- 2H-MoS2 (P63/mmc, No. 194), titanium–nitrogen defect pair (Ti_Mo–N_S), 2H polytype, at the measured lattice, charge -1, Cs symmetry, local vibrational mode: the highest of 5: DFT-r2SCAN mode kinetic energy fraction on the defect N 0.89, squared amplitude of the normalized mass-weighted eigenvector on a Mo atom 1.98 Å from the defect N 0.04, squared amplitude of the normalized mass-weighted eigenvector on a Mo atom 1.99 Å from the defect N 0.04, kinetic energy fraction of the mode localized on a S atom near the defect 0.02, angle between the c axis and the displacement of the defect N atom 37 °
- the reaction HCHO* → HCO* + H* on Rh(111) precovered with 1.9 (EtCp) per nm², 1.57 nm² cell: harmonic transition-state theory on r²SCAN+rVV10//rev-vdW-DF2 (remark: the same calculation in rev-vdW-DF2 missed its lab check on clean surfaces' barriers; the slab's lower magnetic state isn't used) lg(k_fwd/s⁻¹) at 200 °C 13.0, lg(k_fwd/s⁻¹) at 300 °C 13.1, lg(k_fwd/s⁻¹) at 400 °C 13.1, log10 of the reverse rate coefficient in s⁻¹ per surface site at 300 °C, for unit coverages of the reacting species 5.8
- 4H-SiC, sulfur–beryllium defect pair (S_C–Be_Si), 4H polytype, charge 0, on the C site with 4 Si at 1.89 Å and the Si site with 4 C at 1.89 to 1.90 Å, atom: S with 1 Be at 2.12 Å and 3 Si at 2.16 to 2.17 Å, part of the defect: DFT-r2SCAN QTAIM atomic charge of S in the ground state -1.59 e
- bare Si(100), with buckled dimers (p(2×2)), band of the torsion of CH3 bonded to N (mixed with the motion of the slab's own bonds; 3 modes per cell) at the reacting site after the step HfCp(NMe2)3 → Hf(C5H5)(NMe2)2* + NMe2*, 1.2 nm² cell: DFT-PBEsol (remark: the product may have lower forms; less sure, as it couples to atoms that were held) intensity-weighted band center in the harmonic approximation 345 1/cm
- tetragonal SrTiO3 (I4/mcm, No. 140), substitutional silver on the titanium site, charge -1, spin 1, about C1 symmetry, nucleus: Ti with 6 O at 1.84 to 2.06 Å, 3.9 Å from the atom with the most spin, mean of 3 alike: DD-PBE0 on HSE06 geometries (remark: some of the distortion may be the host's own) ∫(ρ↑ − ρ↓) dV over the atom's Voronoi cell 0.020 electrons
- oxidation of the silicon–hydrogen bond of SiH(OH)2-H with H2O2 in aqueous medium, 3 additional explicit water molecules, 1 M etchant, single-step oxidation: LC-ωPBE-D3(BJ)/SMD//B3LYP-D4 (remark: this method missed its lab check) free energy of activation ΔG_act (25 °C, max. rise from reactants or any prior minimum) 131.8 kJ mol⁻¹, log10 of the per-bond transition state theory rate in s⁻¹ at 25 °C in 1 M etchant -10.3
- tetragonal polymorph of Hf0.5Zr0.5O2 (P42/nmc) with 12.5% of its cation sites taken by Al and 6.25% by Mo, fully relaxed, single Hf13Zr13Al4Mo2O64 SQS: r²SCAN+rVV10 (remark: the tetragonal cell is distorted, and is tetragonal only on average) density ρ 7.606 g/cm3, effective frequency of the polar lattice vibrations 266 1/cm
- α-cristobalite SiO2(101) surface with 4.9 single silanol groups/nm², reaction O-WF5* + Me2NNH2 → O-WF4(NHNMe2)* + HF (co-reactant's ligand exchange; following O-H* + WF6 → O-WF5* + HF; the grafted W is bonded to one O of the surface), calculated in a cell of 1.63 square nanometers: RPBE//r²SCAN+rVV10 (remark: not checked against measurements) reactant adsorption energy (negative if bound) -0.49 eV, overall reaction energy ΔE (isolated reactants → isolated products) 0.46 eV, energy of the adsorbed products relative to the separated reactants, prior to desorption 0.29 eV, desorption energy of the gaseous byproduct 0.16 eV
- zinc blende ZnS, vacancy–aluminum defect pair (V_Zn–Al_Zn), lowest-energy configuration for each charge state: DFT-r2SCAN (remark: not checked against measurements) lowest principal value of the defect elastic dipole, q = -1, Fermi energy at the valence-band maximum (expansion positive) -4.7 eV, elastic dipole P_mid (intermediate eigenvalue, positive for outward expansion of the crystal), charge -1, EF = VBM -4.6 eV, maximum eigenvalue of the elastic dipole tensor Pij for q = -1 and EF = E_VBM (positive = expansive) -4.0 eV
- single interstitial In atom in a-LaAlO3, mean of per-cell minimum-energy sites: DFT-r2SCAN (remark: not checked against measurements; a learned potential made the glass) (3+/+) thermodynamic transition level above the valence band edge 2.16 eV
- gaseous YCl2(OSiMe3), name: dichloro(trimethylsiloxo)yttrium: binary-encounter-Bethe (BEB) theory on Hartree-Fock orbitals with an ωB97M-V threshold (remark: not checked against measurements) σ_ion (total, electron impact, 100 eV) 22.4 Å², σ_ion (total, electron impact, 200 eV) 17.6 Å², σ_ion (total, electron impact, 500 eV) 10.3 Å², σ_ion (total, electron impact, 1000 eV) 6.20 Å²
- monoclinic ZrO2 (P21/c, No. 14), substitutional osmium on the zirconium site, charge +1, spin 3/2, about C1 symmetry, nucleus: O with 1 Os at 2.04 Å and 3 Zr at 2.23 to 2.52 Å, 2.04 Å from the atom with the most spin: r²SCAN on HSE06 geometries CQ(¹⁷O) -3.53 MHz, ∫(ρ↑ − ρ↓) dV over the atom's Voronoi cell 0.124 electrons
- Zr(NEtMe)4 adsorbed on GaN(0001), with NH2 on three in four of the top Ga atoms and NH3 on the rest, molecular adsorbate, areal density 0.95 nm⁻²: RPBE-D3//r²SCAN+rVV10 (remark: not checked against measurements; the slab has an unscreened polarization field) adsorption energy, negative when adsorption is favourable -0.91 eV
- hydrogen interstitial near the interface between monoclinic ZrO2(001) and amorphous SiO2, within amorphous SiO2, 0.4 Å off interface 1, attached to 1 O in charge state q = +1, to 2 Zr in charge state q = -1: DFT-r2SCAN (remark: one site in one model; shallow levels aren't counted; its depth differs with its charge) stable charge state (EF at VBM of monoclinic ZrO2) 1 e, stable charge with the Fermi level at the CBM of monoclinic ZrO2 -1 e
- Sn_1 on clean TaC(100): transition-state theory on rev-vdW-DF2 with r²SCAN+rVV10's prefactor (remark: the same calculation in r2SCAN+rVV10 missed its lab check on barriers) k_hop per path along the easiest direction (T = 25 °C) 580 s⁻¹, k_hop per path along the easiest direction (T = 100 °C) 43000 s⁻¹, k_hop per path along the easiest direction (T = 250 °C) 5.8e+06 s⁻¹, k_hop per path along the easiest direction (T = 400 °C) 8.9e+07 s⁻¹
- wurtzite AlN (P63mc), Ta on Al's site, charge -1, spin 3/2, about Cs symmetry, nucleus: Al with 4 N at 1.85 to 1.92 Å, 2.93 Å from the atom with the most spin, mean of 2 alike: DD-PBE0 on HSE06 geometries (remark: sensitive to the k-mesh; the isotropic part lacks core polarization) a_iso(²⁷Al) 7.53 MHz, ²⁷Al dipolar hyperfine coupling b (A∥ = a_iso + 2b) -0.35 MHz
- amorphous Ga-Zn-O with Ga:Zn = 5:1, Zn atom (bonded to 4 O at 1.93 to 2.07 Å), sample 4, generated by quenching, no defect introduced: LAK on r²SCAN geometries (remark: such values missed their lab check; a learned potential made the glass) ⁶⁷Zn quadrupole coupling constant (C_Q) 20.9 MHz
- amorphous-phase TiSi2O6, one Kr atom, at one cell's bottleneck, in a ring of 3 Ti, 4 Si and 7 O atoms, centred 2.19 Å from the nearest atom of the undisturbed glass, closest contact Kr to O 2.66 Å, at the transition state: r²SCAN+rVV10 (remark: a learned potential made the glass) largest harmonic wavenumber of the guest species with the host immobilized 190 1/cm, rigid-host harmonic frequency ω of guest mode 2 (in descending order of frequency) 140 1/cm
- clean W(110), C atom (bonded to 2 H, N and C, and to W of the surface) of intact adsorbed Hf(NEtMe)4, at a coverage of 0.67/nm²: r²SCAN+rVV10 smallest bonded C–H distance 1.09 Å, length of the longest carbon–hydrogen bond 1.14 Å, C-N bond distance 1.47 Å, r(C-C) 1.52 Å, r(C_ads–W_surf) 2.73 Å, height above the topmost non-hydrogen atom of the adsorbate-free surface 2.6 Å
- reaction Ir(MeCp)(cod)* → Ir(cyclo[C(CH2)CHCHCHCH])(cod)* + H* on Ir(111) precovered with 5.6 NH per nm², 1.61 nm² cell, cod: 1,5-cyclooctadiene: harmonic transition-state theory on rev-vdW-DF2 (remark: this method missed its lab check on clean surfaces' barriers; the layer has a lower arrangement that the search missed; the barrier may be too high, as the path starts above the reactants' lowest state; the search may have missed a lower arrangement of the layer; any barrier to entering the layer is left out; may be too fast, as any rise to the separated fragments isn't counted) log10 of the unblocked reaction probability per gas-surface encounter at 300 °C (no blocking by the layer) -6.3
- MFM capacitor at 0 V (ferroelectric: Pca21 Hf0.5Zr0.5O2 (111), both electrodes: Pt (111)), 8-cation-layer film, cation-ordered, fcc Pt electrodes strained to the film's lattice, monodomain, sharp interfaces, polarization referenced to the cubic fluorite phase: RPBE on r²SCAN+rVV10 geometries (remark: not checked against measurements; an electrode reconstructed) internal electric field along the film normal (positive along the polarization) -0.1 MV/cm
- diffusion of the pair of substitutional Cl and a vacancy on Si sites along the Σ3 (112)[1-10] symmetric tilt grain boundary in fluorite CoSi2: DFT-PBEsol (remark: not checked against measurements) activation energy for migration along [1-10] 1.78 eV, activation energy for migration along [11-1] 2.64 eV, lowest-direction migration energy relative to bulk 0.06 eV, migration barrier in the easiest direction minus the bulk's, plus the segregation energy -1.52 eV
- β-Si3N4(0001) with 6.0 NH2 and 6.0 NH per nm², etch step (*N)2(*NH)Si(NH2) + HF(g) + MeOH(g) → (*N)2(*NH)SiF + CH3OH(g) + NH3(g) (HF replacing NH2, with MeOH as the proton's relay), 1.50 nm² cell: ωB97M-V//r²SCAN+rVV10 (remark: r2SCAN+rVV10 missed its lab check on barriers) TS energy relative to separated reactants -0.28 eV, reverse barrier from the adsorbed products 1.50 eV
- reaction Hf(N(CH3)2)2(NH3)(Cp)* → Hf(N(CH3)2)2(Cp)* + NH3* on Hf/N-terminated HfN(100): RPBE//rev-vdW-DF2 (remark: the top lies below the separated reactants or products) intrinsic activation energy of the surface step, from the adsorbed reactant -0.03 eV
- a-SiO_x with x = 1.75 (simulation cell: Si40O70), reaction Si-Si + NH3 → Si-NH2 + H-Si of one molecule with one Si-Si bond, attack on Si bonded to 3 O and 1 Si at one representative 2.31 Å bond, displacing Si bonded to 3 O and 1 Si at 104°, 112° and 113° to the breaking bond: rev-vdW-DF2 on r²SCAN+rVV10 geometries (remark: barely checked against measurements; the glass is a bond-switching model; other bonds change too; probably about 0.2 eV too low, to judge by coupled cluster on molecules) E(TS) − E(free molecule) − E(empty glass) 3.30 eV
- lone Bi adatom at a square-microfaceted A step on Re(0001): transition-state theory on r²SCAN+rVV10 (remark: this method missed its lab check on barriers; only a scale, as the barrier is under 3 kT) terrace diffusion hop rate per path at 25 °C 1.2e+11 s⁻¹, terrace diffusion hop rate per path at 100 °C 1.7e+11 s⁻¹, terrace diffusion hop rate per path at 250 °C 2.6e+11 s⁻¹, terrace diffusion hop rate per path at 400 °C 3.3e+11 s⁻¹
- the gas-phase dissociative ionization e⁻ + Sc(tBu)Cl2 → ScCl2 + tBu⁺ + 2 e⁻: ωB97M-V//ωB97X-D3(BJ) (remark: not checked against measurements; unsure, as CCSD(T) disagrees) 0 K thermochemical threshold energy 9.19 eV
- Bi solute at the Σ5(210)[001] STGB in bcc Mo, solute coverage of one atom per 0.89 nm²: DFT-r2SCAN (remark: not checked against measurements) energy change on moving the solute from a substitutional site in bulk Mo to its most stable site on either fracture surface -4.92 eV
- clean GaAs(110) surface after uptake of 8.9 Br atoms/nm², simulation cell with a 1.35 nm² cross-section parallel to the surface: r²SCAN+rVV10 (remark: a rebuilt layer, which a real surface needn't reach; this method missed its lab check on level shifts) valence-band maximum (VBM) of the upper half-slab on the absolute vacuum scale -6.42 eV, LUMO level of the upper half of the slab relative to vacuum -4.49 eV
- amorphous In-Zn oxide (In:Zn = 5:1), O atom (bonded to 4 In at 2.14 to 2.22 Å) (the higher in coupling of 2 such), defect-free, quenched sample 3: r²SCAN with semicore states (remark: such values missed their lab check; a learned potential made the glass) C_Q (e²qQ/h) of ¹⁷O 1.82 MHz
- the reaction Al(CH3CH(CH2)CH3)2(EtCp)* → Al(CH3CH(CH2)CH3)(EtCp)* + CH3CH(CH2)CH3* on Al-terminated NiAl(100): harmonic transition-state theory on rev-vdW-DF2 (remark: this method missed its lab check on barriers; no saddle was found on the path) log10 γ at 300 °C, γ = reaction probability per gas-surface collision 0.0
- clean, 2×1-reconstructed (001) face of germanium, band of the symmetric P-H stretch of PH2 bonded to Ge (one mode per cell) at the reacting site after the step PH3(g) → PH2* + H* (at the two atoms of one dimer (bare Ge and bare Ge)), cell covering 2.6 square nanometres: DFT-PBEsol (remark: the product may have lower forms) harmonic wavenumber 2273 1/cm